crystal  system  functional  remark  result
amorphous indium-gallium oxide (2:1 In:Ga)  In atom (with a share of the trapped electrons; neighbours O at 2.09, 2.11 and 2.25 Å; nearest metal In at 2.89 Å; 1.64 Å from the defect) at an O vacancy (charge 0; the missing O was bonded to 3 In; nearest metals In at 1.6 Å, In at 1.9 Å, In at 2.3 Å, In at 3.3 Å and In at 3.5 Å)  r2SCAN  such values missed their lab check, which had only other elements; a learned potential made the glass; the sign means little, as η is near 1  quadrupole coupling C_Q of ¹¹⁵In -176 MHz; field-gradient asymmetry η 0.93
hexagonal boron nitride  B–Al defect pair (B<sub>N</sub>–Al<sub>B</sub>), at the measured lattice, charge +2, atom: B with 3 N at 1.53 to 1.67 Å and 1 Al at 2.11 Å, part of the defect  r2SCAN ΔSCF  such values missed their lab check, which had only other elements  core-level B 1s binding-energy shift (relative to the perfect crystal) 2.08 eV; initial-state part of the B 1s shift (relative to the perfect crystal) 3.45 eV; final-state (screening) part of the B 1s shift (relative to the perfect crystal) -1.37 eV